First-principles data

| compound | symmetry | system | method | remark | smallest eigenvalue of the on-site force-constant matrix of Fe [eV/Å²] | on-site IFC of Fe (intermediate axis) [eV/Å²] | on-site spring constant k_max of iron in the direction of greatest stiffness [eV/Å²] |
|---|---|---|---|---|---|---|---|
| beta-Ga2O3 | C2/m, #12 | substitutional Fe impurity at the Ga site (FeGa), octahedral Ga site, charge +2, 3 unpaired electrons | PBEsol | sensitive to a small gap between the defect's levels | 25.5 | 27.9 | 30.7 |